DFT (r2SCAN) gives CuZn2Al (space group Pmmn) an elastic stiffness C44 of 72.1 GPa, an elastic stiffness C55 of 62.6 GPa and an elastic stiffness C66 of 59.3 GPa.

DFT (r2SCAN) gives IrSb2 (space group P21/c) an elastic stiffness C44 of 77.6 GPa, an elastic stiffness C55 of 68.5 GPa, an elastic stiffness C66 of 98.2 GPa, an elastic stiffness C15 of 7.6 GPa, an elastic stiffness C25 of -17.4 GPa and an elastic stiffness C35 of -26.3 GPa.

r2SCAN+rVV10 gives Ba4As2O (space group I4mm) an elastic stiffness C11 of 75.3 GPa, an elastic stiffness C12 of 24.6 GPa, an elastic stiffness C13 of 27.6 GPa, an elastic stiffness C33 of 68.2 GPa, an elastic stiffness C44 of 17.1 GPa and an elastic stiffness C66 of 23.5 GPa.

r2SCAN+rVV10 gives C10H11NO3S (space group P-1) an elastic stiffness C45 of -1.8 GPa, an elastic stiffness C46 of 0.3 GPa and an elastic stiffness C56 of 0.3 GPa.

DFT (r2SCAN) gives Pb2HoAl3O8 (space group Pn-3m) an elastic stiffness C11 of 156 GPa, an elastic stiffness C12 of 86.5 GPa and an elastic stiffness C44 of 69.8 GPa.

DFT (r2SCAN) gives YOF (space group Pnma) an elastic stiffness C44 of 59.4 GPa, an elastic stiffness C55 of 58.4 GPa and an elastic stiffness C66 of 114 GPa.

DFT (r2SCAN) predicts that Zr8Co2N (space group C2/m) has an elastic stiffness C46 of -7.6 GPa.

DFT (r2SCAN) predicts that In2Ga5Al (space group P-1) has an elastic stiffness C44 of 17.7 GPa, an elastic stiffness C55 of 21.2 GPa, an elastic stiffness C66 of 30.8 GPa, an elastic stiffness C14 of 7.5 GPa, an elastic stiffness C15 of 7.3 GPa and an elastic stiffness C16 of -7.3 GPa.

r2SCAN+rVV10 gives Ruddlesden–Popper Cs2SnI2Cl2 (space group I4/mmm) an elastic stiffness C11 of 42.3 GPa, an elastic stiffness C12 of 10.5 GPa, an elastic stiffness C13 of 5.9 GPa, an elastic stiffness C33 of 32.2 GPa, an elastic stiffness C44 of 2.3 GPa and an elastic stiffness C66 of 9.1 GPa.

r2SCAN+rVV10 gives Sr2SiSe2S2 (space group P21/m) an elastic stiffness C46 of -2.7 GPa.

DFT (r2SCAN) gives BaTeO4 (barium tellurate) (space group P21/c) an elastic stiffness C44 of 25.7 GPa, an elastic stiffness C55 of 23.4 GPa, an elastic stiffness C66 of 36.2 GPa, an elastic stiffness C15 of 16.6 GPa, an elastic stiffness C25 of 13.2 GPa and an elastic stiffness C35 of 26.4 GPa.

r2SCAN+rVV10 predicts that Tl4SiS4 (space group Cc) has an elastic stiffness C11 of 31.2 GPa, an elastic stiffness C12 of 15.5 GPa, an elastic stiffness C13 of 22.9 GPa, an elastic stiffness C22 of 34.3 GPa, an elastic stiffness C23 of 16.9 GPa and an elastic stiffness C33 of 34.1 GPa.